First-principles data

r²SCAN predicts that W replacing Al in ordered In0.25Al0.75P [#215] (atomically ordered alloy) (remark: this charge state isn't settled) has a Q_Bader(W), q = 0 of 1.05 e and a Q_Bader(W), q = -1 of 0.88 e.